First-principles data

compound  space group  case  method  result
Si9Ge3N16  P1  -  GFN1-xTB (tight binding)  theoretical largest spacing between adjacent energy levels near the Fermi level 3.965 eV; theoretical occupied-unoccupied gap 3.965 eV
hexagonal close-packed lanthanum metal  -  (0001) surface plane, 18.2 Å film  PBE  ⟨d_NN⟩ 3.646 Å; geometric slab thickness excluding atomic radii 15.13 Å; shortest nearest-neighbor distance 3.629 Å